| crystal | space group | case | functional | result |
|---|---|---|---|---|
| Cd2TeSSe4 | C2/m, monoclinic | (2,2) superlattice | r2SCAN meta-GGA | mean distance from Te to its 4 nearest neighbours 2.802 Å; mean distance from S to its 4 nearest neighbours 2.574 Å |
| Cr2TiTe2Se2 | P21/m | 2 + 2 superlattice | r2SCAN meta-GGA | mean distance from Te to its 4 nearest neighbours 2.765 Å; mean distance from Se to its 4 nearest neighbours 2.625 Å |